Simulation summary

At the r2SCAN+U level, Sr2TiReO6 (space group P4/m) shows a net magnetization of 0.00 Bohr magnetons per atom.
At the HSEsol level, BaAg2As4 (space group I4/mmm) shows a net magnetization of 0.00 Bohr magnetons per atom.
At the r2SCAN meta-GGA level, LiBiF6 (space group R-3) shows a net magnetization of 0.00 Bohr magnetons per atom.
At the DFT (PBE) level, EuZrF6 (space group Fm-3m) shows a net magnetization of 0.88 Bohr magnetons per atom.
At the r2SCAN+rVV10 level, Ac2HfSeS4 (space group Pmc2_1) shows a net magnetization of 0.00 Bohr magnetons per atom.
At the r2SCAN meta-GGA level, LaZnNTe (space group Pna2_1) shows a net magnetization of 0.00 Bohr magnetons per atom.
According to r2SCAN meta-GGA, YScS2 (space group R-3m) has a net magnetization of 0.00 Bohr magnetons per atom.
At the r2SCAN+rVV10 level, AgBiSeI2 (space group Cmcm) shows a net magnetization of 0.00 Bohr magnetons per atom.
According to r2SCAN meta-GGA, LiBH4 (space group I-4) has a net magnetization of 0.00 Bohr magnetons per atom.
According to DFT (PBE), Sr2CoSbO6 (space group C2/m) has a net magnetization of 0.00 Bohr magnetons per atom.
According to r2SCAN meta-GGA, Li2Cr3OsO8 (space group R-3m) has a net magnetization of 0.00 Bohr magnetons per atom.
At the HSEsol level, MgZnBe4N4 (space group P2/m) shows a net magnetization of 0.00 Bohr magnetons per atom.